[DFT (PBEsol)] Y2ScAlO6(010) slab in P21/c, 8.3 Å film: electron affinity χ = 2.57 eV
[DFT (r2SCAN)] Lu2O2Se in P63/mmc, (11-20) surface, 7.4 Å film: electron affinity χ = 2.59 eV
[r2SCAN+D4] MgCd2Cl6 in C2/m, sheet, 2 layers: electron affinity χ = 3.65 eV
[DFT (LDA)] AuTlBr4 in C2/m, free-standing 2D crystal, 4 layers: electron affinity χ = 6.11 eV
[BEEF-vdW] FeAlO4(110) slab in I41md, 8.7 Å film (remark: not the ground state): electron affinity χ = 7.61 eV
[DFT (r2SCAN)] MgCd2STe2 in P3m1, (11-20) surface, 11.0 Å film: electron affinity χ = 3.86 eV
[BEEF-vdW] CsTiTe2 in C2/c, (001) surface, 11.8 Å film: electron affinity χ = 4.12 eV
[hybrid DFT (HSE06)] Na2CN2(010) slab in C2/m, 14.8 Å film: electron affinity χ = 1.15 eV
[DFT (LDA)] ScAgSe2(10-10) slab in P-3m1, 13.4 Å film: electron affinity χ = 4.86 eV
[DFT (r2SCAN)] Al2SiSe(110) slab in I-42d, 8.0 Å film: electron affinity χ = 4.22 eV
[r2SCAN+rVV10] Sc2Ag2SnS6(010) slab in C2/m, 11.2 Å film: electron affinity χ = 4.33 eV
[r2SCAN+D4] LaAgOSe(100) slab in P4/nmm, 6.1 Å film: electron affinity χ = 2.65 eV
[hybrid DFT (HSE06)] Be2HgZnSe4(010) slab in Cm, 7.7 Å film: electron affinity χ = 3.55 eV
[DFT (PBEsol)] Ag2HgI4(101) slab in I-42m, 11.3 Å film: electron affinity χ = 4.25 eV
[r2SCAN+D3(BJ)] La3ScO6(010) slab in Amm2, 4.7 Å film: electron affinity χ = 2.44 eV
[DFT (PBEsol)] CaYAgS3(010) slab in P21/m, 7.8 Å film: electron affinity χ = 3.40 eV
[WC] KIrS2, (11-20) film, about 11 Å thick (on the ordered crystal's own axes), with Cs for the outermost K: electron affinity χ = 2.18 eV
[HSE12] BiSeBr in P63mc, free-standing 2D crystal, 4 layers (remark: doubtful): electron affinity χ = 5.82 eV
[DFT (PBEsol)] BeZnS2(11-20) slab in Cm, 3.6 Å film: electron affinity χ = 2.81 eV
[optPBE-vdW] Cs2KIrF6(110) slab in Fm-3m, 9.6 Å film: electron affinity χ = 2.58 eV
[LAK] Tl2O2ClBr in Pmm2, free-standing 2D crystal, 2 layers (remark: doubtful): electron affinity χ = 6.67 eV
[MS-B86bl] TaMoSe3Te in Cm, free-standing 2D crystal, 1 layer: electron affinity χ = 4.95 eV
[DFT (PBEsol)] InGa3PSb3(010) slab in P1, 10.7 Å film: electron affinity χ = 4.16 eV
[MVS] VN(110) slab in I41md, 4.7 Å film: electron affinity χ = 3.06 eV
[r2SCAN+rVV10] NiCl2 in P63mc, free-standing 2D crystal, 3 layers: electron affinity χ = 5.00 eV
[DFT (r2SCAN)] NaLiZnSe2(110) slab in C2/m, 15.2 Å film: electron affinity χ = 2.93 eV
[TASK] Mg2NF in I41/amd, (110) surface, 8.9 Å film: electron affinity χ = 1.10 eV
[HSEsol] CaPb4S5(001) slab in Immm, 10.4 Å film: electron affinity χ = 3.55 eV
[DFT (PBEsol)] ZrP2O6F2 in P-3m1, free-standing 2D crystal, 1 layer: electron affinity χ = 3.65 eV
[hybrid DFT (HSE06)] ZrCuGaSe3(010) slab in Cmcm, 13.4 Å film: electron affinity χ = 3.93 eV
[HISS] pyrite PdN2(001) slab, 7.3 Å film: electron affinity χ = 4.27 eV
[hybrid DFT (HSE06)] CsO3Br(11-20) slab in R3m, 6.4 Å film: electron affinity χ = 1.01 eV